Simulation summary

## Mo (110), bare, reaction [CH3O3S]* + Mo(CO)6 → [CH3O3S]Mo(CO)5* + CO at a full inhibitor layer of methanesulfonic acid (bound by MeSO3H → CH3SO3* + ½ H2; 5.9 per nm²), 1.54 nm² supercell, gas pressure 10 Pa
transition-state theory on r2SCAN+rVV10 results
remark: not checked against measurements; with estimated vibrations
lg(r_net / s⁻¹) per site, competing pathways excluded, T = 150 °C: -13.7
lg(r_net / s⁻¹) per site, competing pathways excluded, T = 250 °C: -11.8
lg(r_net / s⁻¹) per site, competing pathways excluded, T = 350 °C: -10.5

## CHCCHCCF2 adsorbed on Al-terminated θ-CuAl2(001)
detailed balance with unit sticking on rev-vdW-DF2 results
remark: this method missed its lab check on binding energies
log10 k_des (s⁻¹) at 200 °C: -21.0
log10 k_des (s⁻¹) at 300 °C: -13.9
log10 k_des (s⁻¹) at 400 °C: -8.9

## the aqueous reaction H2O2 + GeH(GeH3)3 → H2O + GeH(GeH3)2(OGeH3), undissociated molecules at 1 mol/L in pure water, no explicit solvent
PBE0-D3(BJ)/SMD//B3LYP-D4 results
remark: checked against only a few measurements
reaction Gibbs energy Δ_rG at 25 °C: -319.1 kJ/mol

## substrate-free HfO2 film 5 cation layers thick, cut parallel to the (111) plane of the non-polar Pbcn crystal, ε_∥ = -3% (biaxial), both faces clean, (hkl) in the 4.9 × 5.7 × 5.2 Å setting
r2SCAN on r2SCAN+rVV10 geometries results
remark: not checked against measurements
energy of the bulk counterpart under the same strain above the strain-free bulk P21/c phase: 171.9 meV per cation